Compound	Space group	Case	Method	Remark	Formation enthalpy [eV atom⁻¹]
tetragonal Hg7STe6	No. 119	-	mBEEF	doubtful: it includes the strain energy of another functional's geometry	-0.23
tetragonal Hf4NbN4	No. 87	-	rev-vdW-DF2	-	-1.80
orthorhombic VCr	No. 74	-	PET-OMat-S (machine-learned potential)	-	-0.08
monoclinic Cd4Te2SSe	No. 8	-	HSE06 hybrid DFT	doubtful: it includes the strain energy of another functional's geometry	-0.63
rhombohedral Sb4Al3P6As	No. 160	-	r2SCAN meta-GGA	-	-0.12
hexagonal CsTiI3	No. 194	-	DFT (PBEsol)	-	-1.24
tetragonal Zn3Pb2S4Se	No. 119	-	DFT (PBEsol)	-	-0.54
tetragonal Ba4Mg3Li	No. 123	-	AM05	-	-0.03
Pb7SiC4	P3m1	-	SCAN+rVV10	-	0.85
triclinic Mg2SiGeP2As2	No. 1	58% unlike-species pairs, P1 ordering	DFT (PBEsol)	-	-0.31
monoclinic La4Zn4SiGe3	No. 5	-	SG4	-	-0.69
tetragonal Sr2Au2Bi	No. 127	-	HSE06 hybrid DFT	-	-0.74